Simulation summary

compound	method	remark	Ar interstitial/interstitialcy migration energy, [001] direction [eV]
grain boundary diffusion of Ar along the Σ5 (310)[001] symmetric tilt grain boundary in fcc Rh	r2SCAN	this method missed its lab check; may depend on the cell's width	1.61